First-principles data

Li$_{5}$HF$_{4}$ (R$\bar{3}$m), +4.5% biaxial strain in the (0001) plane, other dimensions held
functional: PBEsol
hole mass (harmonic mean over directions): 1.558 m_e
energy relative to the unstrained cell: 15.21 meV/atom
mean in-plane stress, positive in tension: 6.141 GPa

Pb2HfSnO6 (Fm-3m)
functional: rSCAN
remark: doubtful
hole mass (harmonic mean over directions): 0.835 m_e

AuFeIBr3 (P1)
functional: rev-vdW-DF2
remark: doubtful
hole mass (harmonic mean over directions): 1.038 m_e

HfSn$_{2}$SSe$_{5}$ (P3m1), -0.75% uniaxial strain along [1-100]
functional: vdW-DF
hole mass (harmonic mean over directions): 0.526 m_e

F (I$\bar{4}$3m)
functional: r2SCAN+D3(BJ)
remark: doubtful
hole mass (harmonic mean over directions): 5.407 m_e

Ca$_{3}$GeO$_{5}$ (P$\bar{4}$3m), on the lattice of Sr3GeO5
functional: rSCAN
remark: doubtful
hole mass (harmonic mean over directions): 2.665 m_e

C10H6Ga2F4N4 (C2/m), -1.5% uniaxial strain along [001]
functional: r2SCAN+rVV10
remark: doubtful
hole mass (harmonic mean over directions): 2.138 m_e

Sr$_{3}$MoO$_{6}$ (P2$_{1}$/c), +2% biaxial strain in the (100) plane, other dimensions held
functional: r2SCAN
remark: doubtful
hole mass (harmonic mean over directions): 4.385 m_e

Ga$_{2}$Se$_{2}$Te (I4$_{1}$md), +0.5% biaxial strain in the (100) plane
functional: r2SCAN
hole mass (harmonic mean over directions): 0.492 m_e
energy relative to the unstrained cell: 0.188 meV/atom
mean in-plane stress, positive in tension: 0.292 GPa

Cd$_{6}$S$_{4}$SeTe (Cm)
functional: PBEsol
remark: doubtful: the gap is so narrow that the bands may be inverted
hole mass (harmonic mean over directions): 0.199 m_e

Ga2BN3 (Imm2)
functional: revTPSS
hole mass (harmonic mean over directions): 0.452 m_e

Si (C2/m), +3.6% biaxial strain in the (010) plane
functional: r2SCAN
hole mass (harmonic mean over directions): 0.271 m_e
energy relative to the unstrained cell: 32.88 meV/atom
mean in-plane stress, positive in tension: 6.639 GPa
lab value: unstrained Si (phase not stated): hole mass = 0.16 m_e (smallest effective mass)

C$_{8}$H$_{8}$N$_{18}$O$_{8}$ (P$\bar{1}$), +2% biaxial strain in the (001) plane, other dimensions held
functional: rVV10
hole mass (harmonic mean over directions): 5.329 m_e
energy relative to the unstrained cell: 1.260 meV/atom
mean in-plane stress, positive in tension: 0.930 GPa

HgCoC$_{4}$N$_{4}$Se$_{4}$ (I$\bar{4}$), +1.6% biaxial strain in the (001) plane, other dimensions held
functional: HSE06
hole mass (harmonic mean over directions): 2.746 m_e
largest spin moment on one atom: 2.607 μB
energy relative to the unstrained cell: 0.778 meV/atom
mean in-plane stress, positive in tension: 0.308 GPa

CsMnBiCl$_{6}$ (P312)
functional: PBEsol
remark: doubtful
hole mass (harmonic mean over directions): 4.354 m_e

Ca$_{2}$Bi$_{2}$O$_{7}$ (C2/m)
functional: WC
remark: doubtful
hole mass (harmonic mean over directions): 2.658 m_e